| Crystal | Case | Method | Remark | Quadrupole coupling C_Q of ¹⁷O [MHz] |
|---|---|---|---|---|
| non-crystalline InGaZnO₄ | O atom (bonded to 2 In and 1 Zn; 3.27 Å from the defect) at interstitial H (charge +1; as a hydroxyl; nearest metals Ga at 2.5 Å, In at 2.6 Å, In at 2.7 Å, In at 2.9 Å and Ga at 2.9 Å) | LAK on r2SCAN geometries | such values missed their lab check; a learned potential made the glass; includes a lasting rearrangement of the glass | 5.04 |